- initially bare Al(111), then modified (added Cl: 10.9 per nm²), recoil ejection of AlCl2 from the surface, kick along the outward normal to the group AlCl2 as a whole, which has 2 Al-Cl bonds to the surface and whose Al lies 1.96 Å below the highest atom, 0.83 nm² cell at 0 K, one trajectory after a recoil of 3.154 eV, the departing fragment being the kicked atoms with any ligands that hung on them, less any that have broken away: r2SCAN molecular dynamics force pulling the departing fragment back at t = 22.43 fs 2.18 eV/Å, force pulling the departing fragment back at t = 47.59 fs 2.62 eV/Å, force pulling the departing fragment back at t = 89.82 fs 0.60 eV/Å, force pulling the departing fragment back at t = 179.43 fs -0.21 eV/Å, force pulling the departing fragment back at t = 315.78 fs 0.16 eV/Å, force pulling the departing fragment back at t = 494.98 fs -0.41 eV/Å
- α-quartz SiO2(0001) bearing 9.7 geminal silanols/nm² in which 6.3 OH/nm² were exchanged for F, recoil ejection of SiF2 from the surface, one trajectory at 0 K in a 1.44 nm² cell, SiF2 recoiling as a unit along the outward normal with 17.77 eV, with 2 Si-O bonds to the surface and Si 1.28 Å under the highest atom, departing fragment: kicked atoms with clinging ligands, less any broken away: r2SCAN molecular dynamics (remark: may be off, as the trajectory didn't conserve energy well) force pulling the departing fragment back at t = 278.23 fs 0.60 eV/Å, force pulling the departing fragment back at t = 344.23 fs 0.76 eV/Å